Calculated properties

wurtzite AlN (space group P63mc), S on N's site next to Ti on Al's site, charge +1, spin 1/2, about Cs symmetry, nucleus: Al with 4 N at 1.86 to 1.94 Å, 2.76 Å from the atom with the most spin, mean of 2 alike | PBEsol on HSE06 geometries (remark: the sign means little, as η is near 1) | quadrupole coupling constant C$_{Q}$(²⁷Al) -4.58 MHz
corundum (Al$_{2}$O$_{3}$), C–Ge defect pair (CO–GeAl), charge 0, spin 1/2, about C1 symmetry, nucleus: Al with 5 O at 1.88 to 2.03 Å and 1 C at 1.91 Å, 1.91 Å from the atom with the most spin | r²SCAN on HSE06 geometries | quadrupole coupling constant C$_{Q}$(²⁷Al) -13.1 MHz | net spin within the atom's Voronoi cell 0.007 electrons